Computed values

Ti4CN3 (Pmmm), on the lattice of Zr4CN3 by PBEsol+DMFT -> maximum PM-phase persistent d-shell moment 0.181 Bohr magnetons, maximum instantaneous local moment of a d shell 1.456 Bohr magnetons, quasiparticle mass enhancement factor m*/mb 1.254
ilmenite-type CaSnO3 by PBE0 -> computed minimum vertical band gap 5.876 eV
Ir2Rh2Cu (Cm, monoclinic) by r²SCAN -> electronic DOS in a window of about ±0.4 eV centered on the Fermi energy 1.011 states/eV per atom, ω_max(Γ) of the simulation cell 222.9 cm⁻¹
Mg6ZrTe8 (Fm-3m, cubic) by r²SCAN -> formation energy from the elements -0.98 eV atom⁻¹